Q: What does r2SCAN+rVV10 give for a single Mo adatom on Mo(110) with Ru in a quarter of its top layer (remark: the added element's arrangement is assumed)?
A: The nearest-neighbour distance to Ru at the preferred adsorption site is 2.34 Å, the vertical adatom height in the most favourable adsorption site, referenced to the clean surface's outermost atom is 1.57 Å, the Bader charge in the most favourable adsorption site is 0.05 e and the abs(m<sub>s</sub>) of the adatom from Hirshfeld partitioning, lowest-energy adsorption site is 0.00 μB.

Q: What does rev-vdW-DF2//PBE0-D3(BJ) give for the gas-phase reaction Al(iPr-amd)I2 → AlHI2 + CH3CH(CH3)NC(CH3)NC(CH3)CH3 (iPr-amd: N,N'-diisopropylacetamidinate) (remark: the same calculation in ωB97M-V missed its lab check on main-group barriers; the saddle lies below the separated products; a bond opens before this saddle, over an unknown barrier)?
A: The activation enthalpy of an individual reaction step at 298 K is 162.6 kJ/mol.

Task: estimate the transition-state theory on rev-vdW-DF2//r2SCAN+rVV10 result for the reaction Cl* + SiMe3* → SiMe3Cl (ligand's removal by a reducing agent's fragment; following SiMe3Cl → SiMe3* + Cl*; the grafted Si is bonded to three Co of the surface) on pristine Co(0001) surface (0.84 nm² cell) (remark: not checked against measurements; the products lie above the transition state).
Answer: log10[k(100 °C)/s⁻¹] -6.9, log10[k(200 °C)/s⁻¹] -2.8, log10[k(300 °C)/s⁻¹] -0.1 and log10[k(400 °C)/s⁻¹] 1.8

Q: What does optB88-vdW//r2SCAN+rVV10 give for the reaction RuCpEt(CO)2 → Ru(C5H5)Et(CO)* + CO (RuCpEt(CO)2 = dicarbonyl(cyclopentadienyl)(ethyl)ruthenium) at a full inhibitor layer of acetic acid (bound by AcOH + NH2* → C2H3O2* + NH3; 4.3 per nm²), less one molecule per cell, on a-Si<sub>3</sub>N<sub>4</sub> slab terminated by NH<sub>2</sub> (4.3 nm⁻²) and NH (4.3 nm⁻²) (1.16 nm² cell) (remark: not checked against measurements; its edge-sharing tetrahedra may be unusually reactive; one patch of a glass that a learned potential made; the separated products may be too high; the slab has a lower form)?
A: The reaction energy from the separated reactants to the separated products is 1.03 eV.